Simulation summary

When Ge_S defect in a free-standing 1T-HfS2 monolayer is calculated with rev-vdW-DF2 (remark: such values missed their lab check), the transition level (2+/0) above Ev is 0.96 eV, the transition level (2+/0) below Ec is 0.26 eV and the (+2/0) transition level referenced to vacuum is -5.56 eV.